{"formula": "tetragonal CaY₂GaO", "sg": "P4/mmm", "xc": "r²SCAN", "density of states within about 0.2 eV of the Fermi energy [states/eV per atom]": 0.387}
{"formula": "hexagonal Zr₃O", "sg": "P6₃22", "xc": "revTPSS", "calculated E_g [eV]": 0.0}
{"formula": "rhombohedral CdS", "sg": "R3m", "case": "at 1.5 GPa", "xc": "r2SCAN+SOC", "electron band mass [m0]": 0.16, "experiment": "CdS (hexagonal, P63mc) at ambient pressure: electron mass = 0.21 m_e"}
{"formula": "Co4CuAl5", "sg": "R-3m", "case": "+3% biaxial strain in the (0001) plane", "xc": "GGA-PBEsol", "cell volume per atom [A^3/atom]": 12}